Calculations on PdNiSi [P4/nmm, no. 129] with WC yield a density of states within about 0.2 eV of the Fermi level of 0.138 states/eV per atom.

Calculations on Ta₅W₂ [C2/m, no. 12] (-1.5% biaxial strain in the (001) plane) with HSE06 yield a computed band gap of 0.00 eV.